Simulation summary

Formula  Space group  Case  Functional  Result
tetragonal ZrI2F2  I4/mmm, No. 139  temperature: 300  Boltzmann equation in PET-MAD, on a structure that the potential relaxed and DFT didn't  mean lattice thermal conductivity at 300 K by the Boltzmann equation in a learned potential 3.28 W/(m K); lattice thermal conductivity in its best direction at 300 K by the Boltzmann equation in a learned potential 4.39 W/(m K); lattice thermal conductivity in its worst direction at 300 K by the Boltzmann equation in a learned potential 1.05 W/(m K); ratio of the best direction's lattice thermal conductivity to the worst's at 300 K by the Boltzmann equation in a learned potential 4.17; mean lattice thermal conductivity with one isotope of each element at 300 K by the Boltzmann equation in a learned potential 3.34 W/(m K); mean width of the phonons, as a share of their frequency, at 300 K by the Boltzmann equation in a learned potential 3.2 %
orthorhombic Cs2HfO3  Cmcm, No. 63  temperature: 300  Boltzmann equation in PET-MAD, on a structure that the potential relaxed and DFT didn't  mean lattice thermal conductivity at 300 K by the Boltzmann equation in a learned potential 1.41 W/(m K); lattice thermal conductivity in its best direction at 300 K by the Boltzmann equation in a learned potential 2.68 W/(m K); lattice thermal conductivity in its worst direction at 300 K by the Boltzmann equation in a learned potential 0.73 W/(m K); ratio of the best direction's lattice thermal conductivity to the worst's at 300 K by the Boltzmann equation in a learned potential 3.66; mean lattice thermal conductivity with one isotope of each element at 300 K by the Boltzmann equation in a learned potential 1.41 W/(m K); mean width of the phonons, as a share of their frequency, at 300 K by the Boltzmann equation in a learned potential 5.0 %
CaTh2Cu2P4  R-3m  temperature: 300  Boltzmann equation in PET-OMat, on a structure that the potential relaxed and DFT didn't  mean lattice thermal conductivity at 300 K by the Boltzmann equation in a learned potential 4.78 W/(m K); mean lattice thermal conductivity with one isotope of each element at 300 K by the Boltzmann equation in a learned potential 4.85 W/(m K); mean width of the phonons, as a share of their frequency, at 300 K by the Boltzmann equation in a learned potential 1.1 %; share of the lattice thermal conductivity that is tunnelling between modes at 300 K by the Boltzmann equation in a learned potential 2 %; share of the heat-carrying phonons' scattering that is by four-phonon collisions at 300 K by the Boltzmann equation in a learned potential 21 %; free path beyond which half of the heat is carried at 300 K by the Boltzmann equation in a learned potential 26.9 nm
Ba2ZnWO6  Fm-3m  temperature: 300  Boltzmann equation in PET-MAD, on a structure that the potential relaxed and DFT didn't  mean lattice thermal conductivity at 300 K by the Boltzmann equation in a learned potential 4.48 W/(m K); lattice thermal conductivity in its best direction at 300 K by the Boltzmann equation in a learned potential 4.48 W/(m K); lattice thermal conductivity in its worst direction at 300 K by the Boltzmann equation in a learned potential 4.48 W/(m K); ratio of the best direction's lattice thermal conductivity to the worst's at 300 K by the Boltzmann equation in a learned potential 1.00; mean lattice thermal conductivity with one isotope of each element at 300 K by the Boltzmann equation in a learned potential 4.51 W/(m K); mean width of the phonons, as a share of their frequency, at 300 K by the Boltzmann equation in a learned potential 2.2 %
rhombohedral ordered Cs1.5Li1.5Sb  R-3m, No. 166  temperature: 300  Boltzmann equation in PET-OMAD, on a structure that the potential relaxed and DFT didn't  mean lattice thermal conductivity at 300 K by the Boltzmann equation in a learned potential 0.61 W/(m K); lattice thermal conductivity in its best direction at 300 K by the Boltzmann equation in a learned potential 0.68 W/(m K); lattice thermal conductivity in its worst direction at 300 K by the Boltzmann equation in a learned potential 0.48 W/(m K); ratio of the best direction's lattice thermal conductivity to the worst's at 300 K by the Boltzmann equation in a learned potential 1.42; mean lattice thermal conductivity with one isotope of each element at 300 K by the Boltzmann equation in a learned potential 0.62 W/(m K); mean width of the phonons, as a share of their frequency, at 300 K by the Boltzmann equation in a learned potential 6.2 %
tetragonal TlLaSe4  P4/n, No. 85  temperature: 300  Boltzmann equation in PET-MAD, on a structure that the potential relaxed and DFT didn't  mean lattice thermal conductivity at 300 K by the Boltzmann equation in a learned potential 0.69 W/(m K); lattice thermal conductivity in its best direction at 300 K by the Boltzmann equation in a learned potential 0.84 W/(m K); lattice thermal conductivity in its worst direction at 300 K by the Boltzmann equation in a learned potential 0.39 W/(m K); ratio of the best direction's lattice thermal conductivity to the worst's at 300 K by the Boltzmann equation in a learned potential 2.18; mean lattice thermal conductivity with one isotope of each element at 300 K by the Boltzmann equation in a learned potential 0.70 W/(m K); mean width of the phonons, as a share of their frequency, at 300 K by the Boltzmann equation in a learned potential 4.5 %
spinel MgRh2O4  Fd-3m  temperature: 300  Boltzmann equation in PET-MAD, on a structure that the potential relaxed and DFT didn't  mean lattice thermal conductivity at 300 K by the Boltzmann equation in a learned potential 51.42 W/(m K); lattice thermal conductivity in its best direction at 300 K by the Boltzmann equation in a learned potential 51.42 W/(m K); lattice thermal conductivity in its worst direction at 300 K by the Boltzmann equation in a learned potential 51.42 W/(m K); ratio of the best direction's lattice thermal conductivity to the worst's at 300 K by the Boltzmann equation in a learned potential 1.00; mean lattice thermal conductivity with one isotope of each element at 300 K by the Boltzmann equation in a learned potential 51.68 W/(m K); mean width of the phonons, as a share of their frequency, at 300 K by the Boltzmann equation in a learned potential 0.5 %
orthorhombic SrICl  Pnma, No. 62  temperature: 300  Boltzmann equation in PET-MAD, on a structure that the potential relaxed and DFT didn't  mean lattice thermal conductivity at 300 K by the Boltzmann equation in a learned potential 0.94 W/(m K); lattice thermal conductivity in its best direction at 300 K by the Boltzmann equation in a learned potential 1.05 W/(m K); lattice thermal conductivity in its worst direction at 300 K by the Boltzmann equation in a learned potential 0.87 W/(m K); ratio of the best direction's lattice thermal conductivity to the worst's at 300 K by the Boltzmann equation in a learned potential 1.21; mean lattice thermal conductivity with one isotope of each element at 300 K by the Boltzmann equation in a learned potential 0.94 W/(m K); mean width of the phonons, as a share of their frequency, at 300 K by the Boltzmann equation in a learned potential 4.0 %
orthorhombic Na2Pd2O3  Imm2, No. 44  temperature: 300  Boltzmann equation in PET-MAD, on a structure that the potential relaxed and DFT didn't  mean lattice thermal conductivity at 300 K by the Boltzmann equation in a learned potential 8.60 W/(m K); lattice thermal conductivity in its best direction at 300 K by the Boltzmann equation in a learned potential 20.81 W/(m K); lattice thermal conductivity in its worst direction at 300 K by the Boltzmann equation in a learned potential 2.44 W/(m K); ratio of the best direction's lattice thermal conductivity to the worst's at 300 K by the Boltzmann equation in a learned potential 8.52; mean lattice thermal conductivity with one isotope of each element at 300 K by the Boltzmann equation in a learned potential 8.73 W/(m K); mean width of the phonons, as a share of their frequency, at 300 K by the Boltzmann equation in a learned potential 2.1 %
tetragonal Cu2Th3As2O4  I4/mmm, No. 139  temperature: 300  Boltzmann equation in PET-MAD, on a structure that the potential relaxed and DFT didn't  mean lattice thermal conductivity at 300 K by the Boltzmann equation in a learned potential 3.45 W/(m K); lattice thermal conductivity in its best direction at 300 K by the Boltzmann equation in a learned potential 4.60 W/(m K); lattice thermal conductivity in its worst direction at 300 K by the Boltzmann equation in a learned potential 1.13 W/(m K); ratio of the best direction's lattice thermal conductivity to the worst's at 300 K by the Boltzmann equation in a learned potential 4.05; mean lattice thermal conductivity with one isotope of each element at 300 K by the Boltzmann equation in a learned potential 3.45 W/(m K); mean width of the phonons, as a share of their frequency, at 300 K by the Boltzmann equation in a learned potential 3.4 %
BaZn2P2  I4/mmm  temperature: 300  Boltzmann equation in PET-MAD, on a structure that the potential relaxed and DFT didn't  mean lattice thermal conductivity at 300 K by the Boltzmann equation in a learned potential 4.34 W/(m K); lattice thermal conductivity in its best direction at 300 K by the Boltzmann equation in a learned potential 4.77 W/(m K); lattice thermal conductivity in its worst direction at 300 K by the Boltzmann equation in a learned potential 3.46 W/(m K); ratio of the best direction's lattice thermal conductivity to the worst's at 300 K by the Boltzmann equation in a learned potential 1.38; mean lattice thermal conductivity with one isotope of each element at 300 K by the Boltzmann equation in a learned potential 4.40 W/(m K); mean width of the phonons, as a share of their frequency, at 300 K by the Boltzmann equation in a learned potential 2.4 %
rhombohedral KNa2Ag3P2  R-3m, No. 166  temperature: 300  Boltzmann equation in PET-MAD (on a structure that the potential relaxed and DFT didn't)  mean lattice thermal conductivity at 300 K by the Boltzmann equation in a learned potential 0.90 W/(m K); lattice thermal conductivity in its best direction at 300 K by the Boltzmann equation in a learned potential 0.90 W/(m K); lattice thermal conductivity in its worst direction at 300 K by the Boltzmann equation in a learned potential 0.80 W/(m K); ratio of the best direction's lattice thermal conductivity to the worst's at 300 K by the Boltzmann equation in a learned potential 1.21; mean lattice thermal conductivity with one isotope of each element at 300 K by the Boltzmann equation in a learned potential 0.90 W/(m K); mean width of the phonons, as a share of their frequency, at 300 K by the Boltzmann equation in a learned potential 4.9 %
orthorhombic gallium tantalate  Cmmm, No. 65  temperature: 300  Boltzmann equation in PET-OMAD, on a structure that the potential relaxed and DFT didn't  mean lattice thermal conductivity at 300 K by the Boltzmann equation in a learned potential 14.89 W/(m K); lattice thermal conductivity in its best direction at 300 K by the Boltzmann equation in a learned potential 23.99 W/(m K); lattice thermal conductivity in its worst direction at 300 K by the Boltzmann equation in a learned potential 6.44 W/(m K); ratio of the best direction's lattice thermal conductivity to the worst's at 300 K by the Boltzmann equation in a learned potential 3.72; mean lattice thermal conductivity with one isotope of each element at 300 K by the Boltzmann equation in a learned potential 14.94 W/(m K); mean width of the phonons, as a share of their frequency, at 300 K by the Boltzmann equation in a learned potential 2.5 %
orthorhombic calcium iodide  Pbcn, No. 60  temperature: 300  Boltzmann equation in PET-MAD, on a structure that the potential relaxed and DFT didn't  mean lattice thermal conductivity at 300 K by the Boltzmann equation in a learned potential 0.86 W/(m K); lattice thermal conductivity in its best direction at 300 K by the Boltzmann equation in a learned potential 0.96 W/(m K); lattice thermal conductivity in its worst direction at 300 K by the Boltzmann equation in a learned potential 0.77 W/(m K); ratio of the best direction's lattice thermal conductivity to the worst's at 300 K by the Boltzmann equation in a learned potential 1.25; mean lattice thermal conductivity with one isotope of each element at 300 K by the Boltzmann equation in a learned potential 0.86 W/(m K); mean width of the phonons, as a share of their frequency, at 300 K by the Boltzmann equation in a learned potential 3.2 %
Ca2ZnBr6  Cm  temperature: 300  Boltzmann equation in PET-MAD, on a structure that the potential relaxed and DFT didn't  mean lattice thermal conductivity at 300 K by the Boltzmann equation in a learned potential 0.77 W/(m K); lattice thermal conductivity in its best direction at 300 K by the Boltzmann equation in a learned potential 0.95 W/(m K); lattice thermal conductivity in its worst direction at 300 K by the Boltzmann equation in a learned potential 0.65 W/(m K); ratio of the best direction's lattice thermal conductivity to the worst's at 300 K by the Boltzmann equation in a learned potential 1.48; mean lattice thermal conductivity with one isotope of each element at 300 K by the Boltzmann equation in a learned potential 0.77 W/(m K); mean width of the phonons, as a share of their frequency, at 300 K by the Boltzmann equation in a learned potential 3.8 %
SrBr2  Fm-3m  temperature: 300  Boltzmann equation in PET-MAD, on a structure that the potential relaxed and DFT didn't  mean lattice thermal conductivity at 300 K by the Boltzmann equation in a learned potential 1.72 W/(m K); lattice thermal conductivity in its best direction at 300 K by the Boltzmann equation in a learned potential 1.72 W/(m K); lattice thermal conductivity in its worst direction at 300 K by the Boltzmann equation in a learned potential 1.72 W/(m K); ratio of the best direction's lattice thermal conductivity to the worst's at 300 K by the Boltzmann equation in a learned potential 1.00; mean lattice thermal conductivity with one isotope of each element at 300 K by the Boltzmann equation in a learned potential 1.72 W/(m K); mean width of the phonons, as a share of their frequency, at 300 K by the Boltzmann equation in a learned potential 7.0 %
KMgP  P4/nmm  temperature: 300  Boltzmann equation in PET-OMAD (on a structure that the potential relaxed and DFT didn't)  mean lattice thermal conductivity at 300 K by the Boltzmann equation in a learned potential 3.50 W/(m K); lattice thermal conductivity in its best direction at 300 K by the Boltzmann equation in a learned potential 4.30 W/(m K); lattice thermal conductivity in its worst direction at 300 K by the Boltzmann equation in a learned potential 1.80 W/(m K); ratio of the best direction's lattice thermal conductivity to the worst's at 300 K by the Boltzmann equation in a learned potential 2.44; mean lattice thermal conductivity with one isotope of each element at 300 K by the Boltzmann equation in a learned potential 3.50 W/(m K); mean width of the phonons, as a share of their frequency, at 300 K by the Boltzmann equation in a learned potential 1.9 %
La3PSe3  Pm-3m  temperature: 300  Boltzmann equation in PET-MAD, on a structure that the potential relaxed and DFT didn't  mean lattice thermal conductivity at 300 K by the Boltzmann equation in a learned potential 4.50 W/(m K); lattice thermal conductivity in its best direction at 300 K by the Boltzmann equation in a learned potential 4.50 W/(m K); lattice thermal conductivity in its worst direction at 300 K by the Boltzmann equation in a learned potential 4.50 W/(m K); ratio of the best direction's lattice thermal conductivity to the worst's at 300 K by the Boltzmann equation in a learned potential 1.00; mean lattice thermal conductivity with one isotope of each element at 300 K by the Boltzmann equation in a learned potential 4.54 W/(m K); mean width of the phonons, as a share of their frequency, at 300 K by the Boltzmann equation in a learned potential 1.6 %
orthorhombic calcium bromide iodide  Pnma, No. 62  temperature: 300  Boltzmann equation in PET-MAD, on a structure that the potential relaxed and DFT didn't  mean lattice thermal conductivity at 300 K by the Boltzmann equation in a learned potential 1.00 W/(m K); lattice thermal conductivity in its best direction at 300 K by the Boltzmann equation in a learned potential 1.65 W/(m K); lattice thermal conductivity in its worst direction at 300 K by the Boltzmann equation in a learned potential 0.54 W/(m K); ratio of the best direction's lattice thermal conductivity to the worst's at 300 K by the Boltzmann equation in a learned potential 3.06; mean lattice thermal conductivity with one isotope of each element at 300 K by the Boltzmann equation in a learned potential 1.00 W/(m K); mean width of the phonons, as a share of their frequency, at 300 K by the Boltzmann equation in a learned potential 3.0 %
trigonal ZrIBr  P-3m1, No. 164  temperature: 300  Boltzmann equation in PET-MAD, on a structure that the potential relaxed and DFT didn't  mean lattice thermal conductivity at 300 K by the Boltzmann equation in a learned potential 11.52 W/(m K); lattice thermal conductivity in its best direction at 300 K by the Boltzmann equation in a learned potential 16.98 W/(m K); lattice thermal conductivity in its worst direction at 300 K by the Boltzmann equation in a learned potential 0.59 W/(m K); ratio of the best direction's lattice thermal conductivity to the worst's at 300 K by the Boltzmann equation in a learned potential 28.92; mean lattice thermal conductivity with one isotope of each element at 300 K by the Boltzmann equation in a learned potential 11.71 W/(m K); mean width of the phonons, as a share of their frequency, at 300 K by the Boltzmann equation in a learned potential 0.7 %
rhombohedral CsYZnTe3  R3m, No. 160  temperature: 300  Boltzmann equation in PET-MAD, on a structure that the potential relaxed and DFT didn't  mean lattice thermal conductivity at 300 K by the Boltzmann equation in a learned potential 2.04 W/(m K); lattice thermal conductivity in its best direction at 300 K by the Boltzmann equation in a learned potential 2.35 W/(m K); lattice thermal conductivity in its worst direction at 300 K by the Boltzmann equation in a learned potential 1.42 W/(m K); ratio of the best direction's lattice thermal conductivity to the worst's at 300 K by the Boltzmann equation in a learned potential 1.66; mean lattice thermal conductivity with one isotope of each element at 300 K by the Boltzmann equation in a learned potential 2.06 W/(m K); mean width of the phonons, as a share of their frequency, at 300 K by the Boltzmann equation in a learned potential 1.7 %
CsTaMoN4  P63  temperature: 300  Boltzmann equation in PET-OMAD, on a structure that the potential relaxed and DFT didn't  mean lattice thermal conductivity at 300 K by the Boltzmann equation in a learned potential 1.42 W/(m K); lattice thermal conductivity in its best direction at 300 K by the Boltzmann equation in a learned potential 2.06 W/(m K); lattice thermal conductivity in its worst direction at 300 K by the Boltzmann equation in a learned potential 1.10 W/(m K); ratio of the best direction's lattice thermal conductivity to the worst's at 300 K by the Boltzmann equation in a learned potential 1.87; mean lattice thermal conductivity with one isotope of each element at 300 K by the Boltzmann equation in a learned potential 1.45 W/(m K); mean width of the phonons, as a share of their frequency, at 300 K by the Boltzmann equation in a learned potential 6.7 %
tetragonal AcZnPO  P4/nmm, No. 129  temperature: 300  Boltzmann equation in PET-OMat (on a structure that the potential relaxed and DFT didn't)  mean lattice thermal conductivity at 300 K by the Boltzmann equation in a learned potential 6.10 W/(m K); lattice thermal conductivity in its best direction at 300 K by the Boltzmann equation in a learned potential 8.20 W/(m K); lattice thermal conductivity in its worst direction at 300 K by the Boltzmann equation in a learned potential 2.00 W/(m K); ratio of the best direction's lattice thermal conductivity to the worst's at 300 K by the Boltzmann equation in a learned potential 4.12; mean lattice thermal conductivity with one isotope of each element at 300 K by the Boltzmann equation in a learned potential 6.20 W/(m K); mean width of the phonons, as a share of their frequency, at 300 K by the Boltzmann equation in a learned potential 2.3 %
orthorhombic Cs2NbAsO2  Cmc2_1, No. 36  temperature: 300  Boltzmann equation in PET-MAD, on a structure that the potential relaxed and DFT didn't  mean lattice thermal conductivity at 300 K by the Boltzmann equation in a learned potential 0.44 W/(m K); lattice thermal conductivity in its best direction at 300 K by the Boltzmann equation in a learned potential 0.54 W/(m K); lattice thermal conductivity in its worst direction at 300 K by the Boltzmann equation in a learned potential 0.37 W/(m K); ratio of the best direction's lattice thermal conductivity to the worst's at 300 K by the Boltzmann equation in a learned potential 1.46; mean lattice thermal conductivity with one isotope of each element at 300 K by the Boltzmann equation in a learned potential 0.45 W/(m K); mean width of the phonons, as a share of their frequency, at 300 K by the Boltzmann equation in a learned potential 7.6 %
LiSrAs  P-6m2  temperature: 300, grain: 50  Boltzmann equation in PET-MAD, on a structure that the potential relaxed and DFT didn't  mean lattice thermal conductivity at 300 K by the Boltzmann equation in a learned potential 3.92 W/(m K); lattice thermal conductivity in its best direction at 300 K by the Boltzmann equation in a learned potential 4.35 W/(m K); lattice thermal conductivity in its worst direction at 300 K by the Boltzmann equation in a learned potential 3.70 W/(m K); ratio of the best direction's lattice thermal conductivity to the worst's at 300 K by the Boltzmann equation in a learned potential 1.18; mean lattice thermal conductivity with one isotope of each element at 300 K by the Boltzmann equation in a learned potential 3.95 W/(m K); mean width of the phonons, as a share of their frequency, at 300 K by the Boltzmann equation in a learned potential 1.4 %
NaCdSb  Pnma  temperature: 300  Boltzmann equation in PET-MAD, on a structure that the potential relaxed and DFT didn't  mean lattice thermal conductivity at 300 K by the Boltzmann equation in a learned potential 0.98 W/(m K); lattice thermal conductivity in its best direction at 300 K by the Boltzmann equation in a learned potential 1.25 W/(m K); lattice thermal conductivity in its worst direction at 300 K by the Boltzmann equation in a learned potential 0.69 W/(m K); ratio of the best direction's lattice thermal conductivity to the worst's at 300 K by the Boltzmann equation in a learned potential 1.80; mean lattice thermal conductivity with one isotope of each element at 300 K by the Boltzmann equation in a learned potential 0.98 W/(m K); mean width of the phonons, as a share of their frequency, at 300 K by the Boltzmann equation in a learned potential 4.8 %
rhombohedral CuZn3RhO5  R3m, No. 160  temperature: 300  Boltzmann equation in PET-MAD, on a structure that the potential relaxed and DFT didn't  mean lattice thermal conductivity at 300 K by the Boltzmann equation in a learned potential 23.11 W/(m K); lattice thermal conductivity in its best direction at 300 K by the Boltzmann equation in a learned potential 27.76 W/(m K); lattice thermal conductivity in its worst direction at 300 K by the Boltzmann equation in a learned potential 13.82 W/(m K); ratio of the best direction's lattice thermal conductivity to the worst's at 300 K by the Boltzmann equation in a learned potential 2.01; mean lattice thermal conductivity with one isotope of each element at 300 K by the Boltzmann equation in a learned potential 24.98 W/(m K); mean width of the phonons, as a share of their frequency, at 300 K by the Boltzmann equation in a learned potential 0.6 %
monoclinic Tl2Cu2Sn3Se8  C2/m, No. 12  temperature: 300  Boltzmann equation in PET-MAD, on a structure that the potential relaxed and DFT didn't  mean lattice thermal conductivity at 300 K by the Boltzmann equation in a learned potential 0.60 W/(m K); lattice thermal conductivity in its best direction at 300 K by the Boltzmann equation in a learned potential 0.88 W/(m K); ratio of the best direction's lattice thermal conductivity to the worst's at 300 K by the Boltzmann equation in a learned potential 4.11; mean lattice thermal conductivity with one isotope of each element at 300 K by the Boltzmann equation in a learned potential 0.60 W/(m K); mean width of the phonons, as a share of their frequency, at 300 K by the Boltzmann equation in a learned potential 4.5 %; share of the heat-carrying phonons' scattering that is by four-phonon collisions at 300 K by the Boltzmann equation in a learned potential 14 %
SrCu2O4  Fmmm  temperature: 300  Boltzmann equation in PET-MAD, on a structure that the potential relaxed and DFT didn't  mean lattice thermal conductivity at 300 K by the Boltzmann equation in a learned potential 13.83 W/(m K); lattice thermal conductivity in its best direction at 300 K by the Boltzmann equation in a learned potential 32.13 W/(m K); lattice thermal conductivity in its worst direction at 300 K by the Boltzmann equation in a learned potential 4.66 W/(m K); ratio of the best direction's lattice thermal conductivity to the worst's at 300 K by the Boltzmann equation in a learned potential 6.89; mean lattice thermal conductivity with one isotope of each element at 300 K by the Boltzmann equation in a learned potential 14.01 W/(m K); mean width of the phonons, as a share of their frequency, at 300 K by the Boltzmann equation in a learned potential 1.8 %
rhombohedral NaReN2  R3m, No. 160  temperature: 300  Boltzmann equation in PET-MAD, on a structure that the potential relaxed and DFT didn't  mean lattice thermal conductivity at 300 K by the Boltzmann equation in a learned potential 66.47 W/(m K); lattice thermal conductivity in its best direction at 300 K by the Boltzmann equation in a learned potential 92.60 W/(m K); lattice thermal conductivity in its worst direction at 300 K by the Boltzmann equation in a learned potential 14.21 W/(m K); ratio of the best direction's lattice thermal conductivity to the worst's at 300 K by the Boltzmann equation in a learned potential 6.52; mean lattice thermal conductivity with one isotope of each element at 300 K by the Boltzmann equation in a learned potential 67.98 W/(m K); mean width of the phonons, as a share of their frequency, at 300 K by the Boltzmann equation in a learned potential 0.5 %
monoclinic K4CuAuP2  C2/m, No. 12  temperature: 300  Boltzmann equation in PET-MAD, on a structure that the potential relaxed and DFT didn't  mean lattice thermal conductivity at 300 K by the Boltzmann equation in a learned potential 1.00 W/(m K); lattice thermal conductivity in its best direction at 300 K by the Boltzmann equation in a learned potential 1.10 W/(m K); lattice thermal conductivity in its worst direction at 300 K by the Boltzmann equation in a learned potential 0.91 W/(m K); ratio of the best direction's lattice thermal conductivity to the worst's at 300 K by the Boltzmann equation in a learned potential 1.21; mean lattice thermal conductivity with one isotope of each element at 300 K by the Boltzmann equation in a learned potential 1.00 W/(m K); mean width of the phonons, as a share of their frequency, at 300 K by the Boltzmann equation in a learned potential 4.9 %
tetragonal CdAu2O4  I4_1/a, No. 88  temperature: 300  Boltzmann equation in PET-MAD, on a structure that the potential relaxed and DFT didn't  mean lattice thermal conductivity at 300 K by the Boltzmann equation in a learned potential 6.41 W/(m K); lattice thermal conductivity in its best direction at 300 K by the Boltzmann equation in a learned potential 6.76 W/(m K); lattice thermal conductivity in its worst direction at 300 K by the Boltzmann equation in a learned potential 5.72 W/(m K); ratio of the best direction's lattice thermal conductivity to the worst's at 300 K by the Boltzmann equation in a learned potential 1.18; mean lattice thermal conductivity with one isotope of each element at 300 K by the Boltzmann equation in a learned potential 6.46 W/(m K); mean width of the phonons, as a share of their frequency, at 300 K by the Boltzmann equation in a learned potential 1.4 %